S1 Zn1 in P42/mnm, temperature: 300
functional: Boltzmann equation in the hybrid HSE06
κl,avg (HSE06, T = 300 K): 17.9 W/mK
lattice thermal conductivity along the least conductive direction at room temperature (BTE, HSE06): 15.88 W/mK
ratio of κL along the most conductive direction to that along the least conductive at room temperature (Boltzmann transport, HSE06): 1.39
avg. phonon linewidth/frequency (300 K, BTE, HSE06): 1.99 %
coherence fraction κC/κL at room temperature (HSE06, BTE): 0.64 %
experiment: S1 Zn1 (phase not stated): thermal conductivity = 27.2 W/(m K) (293 K)

karrooite (MgTi2O5) in Cmcm, (023)-oriented surface
functional: r2SCAN+rVV10
surface energy γ: 1.03 J m⁻²

Ge1 Li1 in P2/m
functional: DFT (r2SCAN)
hyperbolic window width ΔE: 0.00 eV
C*ab: 3
L*: 84
a* (redness/greenness): 1
b*: -3
lowest principal plasma energy: 3.90 eV

Ba1 Bi1 Mg3 Sb2 Te1 in P-3m1
functional: optB86b-vdW
ρ_calc: 4.94 g/cm3
E_hull (compound itself excluded from the hull): 46 meV atom⁻¹

Be4 O7 Sb1 in F-43m
functional: DFT (r2SCAN)
ΔEf: -2.34 eV/atom

ScW2C3 in R-3m
functional: isotropic Eliashberg theory in r2SCAN
isotropic Eliashberg Tc: 14.8 K

Au1 In2 Li1 in Fm-3m
functional: r2SCAN+rVV10
current spin polarization P (majority minus minority): 0.00 %
rms Fermi velocity: 12.66 10⁵ m/s
minimum plasma energy ħω_p over all directions: 7.45 eV
ρλ: 11.9 10⁻¹⁶ Ω m²
resistivity–mean free path product along the most favorable axis: 11.9 10⁻¹⁶ Ω m²
worst-axis ρλ product: 11.9 10⁻¹⁶ Ω m²

La2 S2 Se2 Sr1 in Pnma
functional: r2SCAN with the gap of HSE06, with independent particles
film extinction coefficient at 248 nm: 1.28
thin-film refractive index (n) at λ = 248 nm: 2.64

Se1 V1 in P63/mmc
functional: DFT (r2SCAN)
shear elastic modulus: 52 GPa
Young's modulus (Y): 128 GPa

SrIn2P2 in P63/mmc
functional: DFT (r2SCAN)
bulk elastic modulus: 57 GPa

Hf1 La2 O5 in Pnma
functional: hybrid DFT (HSE06)
calculated smallest direct gap: 5.63 eV
calculated energy gap including spin-orbit interaction: 5.58 eV
ρ_calc: 6.82 g/cm3
E_hull (compound itself excluded from the hull): 25 meV atom⁻¹

Ag2 Mo3 O9 in P-3m1
functional: r2SCAN, with independent particles
film extinction coefficient at 365 nm: 1.10
thin-film refractive index (n) at λ = 365 nm: 2.62